Simulation summary

[r2SCAN meta-GGA] monoclinic zirconium(IV) oxide, migration of the carbon interstitial, path: the lowest for long-range travel along one line, charge +4 (remark: not checked against measurements): migration barrier = 0.77 eV